DFT results

PET-MAD-S 1.6 (machine-learned potential) run on Ti2Sb2TeSe (Imm2) finished: mixing energy relative to TiSbTe and TiSbSe in the Immm structure = 18.19 meV/atom